In experiments on As (R-3m), the cohesive energy is 3 eV per atom (0 K). In experiments on As (α, R-3m), the density is 5778 kg/m³ (299 K).
Task: estimate the PBE result for As (arsenic) in I4₁/amd.
Answer: density 6.14 g/cc, formation energy ΔE_cp relative to the most competing phases 234 meV atom⁻¹, cohesive energy (E_coh) 2.73 eV per atom and density of states at the Fermi level 0.45 per eV per atom

Task: estimate the r2SCAN result for Pd6Al2Si in P-62m.
Answer: density 9.22 g/cc, formation energy ΔE_cp relative to the most competing phases 20 meV atom⁻¹, cohesive energy (E_coh) 4.81 eV per atom and density of states at the Fermi level 0.34 per eV per atom